RuNiSi4 [P4/mmm], (101) surface, 6.4 Å thick layer | DFT-PBEsol | surface energy 1.28 J/m^2
CdScInO4 [R3m], (11-20) surface, 3.5 Å film | DFT-PBE | surface energy 0.76 J/m^2
rock-salt indium monoselenide [Fm-3m], (110) surface, 10.5 Å thick layer | DFT (r2SCAN) (remark: doubtful: it includes the strain energy of another functional's geometry) | surface energy 0.27 J/m^2
Ru2GeSi [P4/mmm], (110) surface, 6.3 Å thick layer | DFT-PBE (remark: doubtful: it includes the strain energy of another functional's geometry) | surface energy 1.43 J/m^2
MgCdZn2O4 [Amm2], (010) surface, 11.8 Å film | DFT-PBE (remark: doubtful: it includes the strain energy of another functional's geometry) | surface energy 2.17 J/m^2
CoNiAs2 [Pnnm], (001) surface, 3.6 Å thick layer | DFT-PBE | surface energy 0.57 J/m^2
beta-silicon nitride, (0001) surface, 5.8 Å thick layer | PBE+D3 (remark: doubtful: it includes the strain energy of another functional's geometry) | surface energy 2.84 J/m^2; vs experiment: Si3N4 (phase not stated): mean surface energy 1.8 J/m² (powder, clean, not oxidised)
W2MoSi6 [C222], (001) surface, 13.2 Å thick layer | vdW-DF-C09 (remark: doubtful: it includes the strain energy of another functional's geometry) | surface energy 2.52 J/m^2
Pd2GeSi [Pmma], (100) surface, 7.3 Å thick layer | PET-OMat-S (machine-learned potential) | surface energy 0.57 J/m^2
AlInGa4As6 [Cm], (010) surface, 18.2 Å thick layer | DFT (LDA) (remark: doubtful: it includes the strain energy of another functional's geometry) | surface energy 0.78 J/m^2
Ta2NbC3 [I4/mmm], (001) surface, 6.7 Å film | DFT-PBEsol | surface energy 1.75 J/m^2
ZrTi7N4 [Amm2], (010) surface, 3.5 Å thick layer | PET-OMAD-S (machine-learned potential) | surface energy 2.24 J/m^2
NiCu4 [C2/m], (001) surface, 5.4 Å film | r²SCAN+rVV10 (remark: doubtful: it includes the strain energy of another functional's geometry) | surface energy 2.07 J/m^2
MoAl12 [Im-3], (001) surface, 7.5 Å film | CHGNet 0.3.0 (machine-learned potential) | surface energy 0.60 J/m^2
Pb2SeTe [R-3m], (11-20) surface, 6.8 Å thick layer | DFT-PBE | surface energy 0.45 J/m^2
HfSi [P63/mmc], (10-10) surface, 9.7 Å film | PET-OMat-S (machine-learned potential) | surface energy 1.29 J/m^2
α-quartz SiO2 [P3221], (0001) surface, 5.5 Å film | WC (remark: doubtful: it includes the strain energy of another functional's geometry) | surface energy 2.33 J/m^2; vs experiment: SiO2 (quartz, P3121): mean surface energy 0.78 J/m² (powder)
monoclinic ZrO2 [P21/c], (001) surface, 5.2 Å film | DFT-PBE (remark: doubtful: it includes the strain energy of another functional's geometry) | surface energy 1.04 J/m^2; vs experiment: ZrO2 (monoclinic, P21/c): mean surface energy 1.9 J/m² (surface enthalpy, derived from experimental data)
palladium diantimonide [Pa-3], (001) surface, 9.7 Å thick layer | SevenNet-l3i5 (machine-learned potential) | surface energy 0.35 J/m^2
cubic strontium fluoride [Fm-3m], (311) surface, 8.8 Å thick layer | PET-MAD-S 1.6 (machine-learned potential) | surface energy 1.06 J/m^2; vs experiment: SrF2 (fluorite, Fm-3m): surface energy 0.42 J/m² (controlled cleavage)
Hg2ZnTe3 [Imm2], (010) surface, 13.8 Å film | DFT-PBEsol (remark: doubtful: it includes the strain energy of another functional's geometry) | surface energy 0.18 J/m^2
SnGe2SeTe2 [P3m1], (11-20) surface, 6.3 Å thick layer | DFT-PBEsol | surface energy 0.45 J/m^2
Ga4AlP5 [I-4m2], (100) surface, 7.8 Å thick layer | DFT (LDA) (remark: doubtful: it includes the strain energy of another functional's geometry) | surface energy 0.99 J/m^2
PtCoOSe [R3m], (11-20) surface, 7.7 Å thick layer | DFT-PBEsol | surface energy 0.66 J/m^2
InGaPAs [P3m1], (11-20) surface, 8.3 Å thick layer | DFT-PBE | surface energy 0.47 J/m^2
MgScPtSi [P63mc], (10-10) surface, 7.5 Å thick layer | DFT-PBEsol | surface energy 1.64 J/m^2
GaAl2 [C2/c], (001) surface, 11.5 Å thick layer | MS2 (remark: doubtful: it includes the strain energy of another functional's geometry) | surface energy 0.91 J/m^2
NaAgO [F-43m], (110) surface, 4.0 Å thick layer | DFT-PBE | surface energy 0.27 J/m^2
orthorhombic InS [Pnnm], (001) surface, 7.9 Å film | DFT-PBE (remark: doubtful: it includes the strain energy of another functional's geometry) | surface energy 0.13 J/m^2
Si2CGe [Cm], (010) surface, 6.9 Å film | DFT (LDA) (remark: doubtful: it includes the strain energy of another functional's geometry) | surface energy 1.33 J/m^2
PdNiGe2 [P21/m], (010) surface, 3.6 Å thick layer | DFT-PBE | surface energy 0.97 J/m^2
L10 PdNi, (110) surface, 11.3 Å thick layer | MEAM (force field) | surface energy 1.72 J/m^2